DFT results

crystal; symmetry; system; theory; remark; energy relative to the ordered Immm structure [meV atom⁻¹]
N₃Sc₂Y; C2/c; -; PBEsol; -; -0.161
HfZr3O8; Cmmm; -; r²SCAN+D3(BJ); -; -0.022
O₈SiSn₃; Pmm2; -; SCAN; doubtful: it includes the strain energy of another functional's geometry; 22.87
GeO₈Sn₃; Pmm2; -; MACE-MPA-0 (machine-learned potential); -; 6.039
TiSnSi2O8; Pmmm; -; HSEsol; doubtful: it includes the strain energy of another functional's geometry; 7.704
CN₂Ti₂V; C2/m; atomic ordering with C2/m symmetry; LDA (VWN); doubtful: it includes the strain energy of another functional's geometry; -1.344
Pb₃SeTe₂; C2/c; -; PBEsol; -; -0.194
Co₂NiSi₆; C2/c; -; MACE-MPA-0 (machine-learned potential); -; 0.583